Computed values

ωB97M-V/SMD//B3LYP-D4 predicts that the aqueous cleavage of the B-O bond of B(OH)2-OPO(OH)2 (a cluster model of borophosphosilicate glass) by OH⁻ (3 additional explicit H₂O, etchant at 1 mol L⁻¹, associative reaction path) (remark: this method missed its lab check) has a relative Gibbs energy of the pre-reactive complex (25 °C, separated reactants as zero) of -85.2 kJ/mol, an activation free energy from the separated reactants to the first transition state (B–O bond formation) at 25 °C of -62.4 kJ/mol, a free-energy difference at 25 °C (first intermediate, an adduct, minus separated reactants) of -69.9 kJ/mol, a relative free energy at 25 °C of the adduct formed as the second intermediate, with the sum of the isolated reactants set to zero of -76.2 kJ/mol, a ΔG‡ for B-O bond cleavage via TS3 measured from the separated reactants at 25 °C of -61.4 kJ/mol and a G$_{rel}$ of the product complex (25 °C, reference: infinitely separated reactants) of -98.1 kJ/mol.